Calculated properties

According to HSE06, Ga4Sb3As (Cm) (remark: doubtful: it includes the strain energy of another functional's geometry) has an excess enthalpy over a mechanical mixture of P63mc GaAs and P63mc GaSb of 25.59 meV/atom.